Within optB88-vdW//r²SCAN+rVV10, the reaction MoCl5 → MoCl4* + Cl* at a full inhibitor layer of trichloro(propyl)silane (bound by Si(nPr)Cl3 + H* → SiC3H7Cl2* + HCl; 2.7 per nm²), less one molecule per cell, on amorphous Al2O3 with 7.2×10¹⁴ OH/cm² (A = 1.11 nm² per cell) (remark: not checked against measurements; one patch of a glass that a learned potential made; the slab has a lower form) is found to have a transition-state level, with the zero of energy at the separated reactants of -0.25 eV, an Ea from the adsorbed state of 1.19 eV, a shift of the transition-state energy by the inhibitor, inhibited less uninhibited surface, each at its best site of 1.33 eV and a reaction energy from the separated reactants to the adsorbed products of -0.73 eV.
Within PBE0-D3(BJ), the gas-phase reaction Hf(NMe2)3(Me-amd) → Hf(NMe2)2(Me-amd) + NMe2 (Me-amd: N,N'-dimethylacetamidinato) is found to have a Hf-N internuclear distance to the outgoing ligand in the undissociated reactant of 2.059 angstrom, a total WMBO to the leaving ligand of 0.88, a compliance-based force constant of the bond that breaks of 270 N/m, a net Bader charge on the leaving group in the reactant of -0.63 e and an electronic dissociation energy with fragments kept at their geometries in the reactant of 405 kJ mol⁻¹.
Within ωB97M-V//ωB97X-D3(BJ), the gas-phase DEA reaction SeO2F2 + e⁻ → SeO2F⁻ + F (remark: not checked against measurements) is found to have a 0 K thermochemical threshold energy of -1.06 eV.
A recoiling Si atom in SiC [P63mc] (4H polytype, on one of the polytype's inequivalent sites, bonded to 4 C, 192-atom cell at 0 K, kicked about 3° off the line of one of its bonds, towards that neighbour, 3° from pointing at a bonded neighbour, 109° from the c axis, on a line that passes 0.1 Å from the C atom 1.9 Å ahead, one trajectory after a recoil of 22.6 eV) was studied in r2SCAN (remark: not checked against measurements), where its stored energy of the relaxed damage equals 6.51 eV.